DFT results

compound	space group	case	method	remark	result
LiMgPdSn	F-43m	-	DFT (PBEsol)	-	average DOS within approximately ±0.2 eV of the Fermi level 0.267 states/eV per atom; Fermi velocity averaged over the Fermi surface 9.805 10⁵ m/s; isotropic shear modulus μ (Hill approximation) 41.68 GPa; VRH Young's modulus 107.2 GPa; elastic constant C11 109.0 GPa; elastic constant C12 70.91 GPa
MoGeSi	I4mm	-	DFT (PBE)	-	ρ_0 × λ (∥ c) 45.76 10⁻¹⁶ Ω m²
CuAu-ordered AlGaAs2	-	+0.8% uniaxial strain along [001]	PBEsol on HSE06 bands with spin–orbit coupling	-	mean mobility of electrons over crystal directions at 300 K 1379 cm2/V·s; electron mobility parallel to the applied stress at 300 K 1508 cm2/V·s; electron mobility μ_e at 300 K averaged over directions normal to the stress axis 1315 cm2/V·s; directionally averaged hole mobility at 300 K 254.6 cm2/V·s; hole mobility along the stress direction at 300 K 229.9 cm2/V·s; average hole mobility perpendicular to the stress at 300 K 267.0 cm2/V·s
GaAg2Au	P-6m2	-	DFT (PBEsol)	without LO-TO splitting	highest optical phonon frequency at Γ 192 cm-1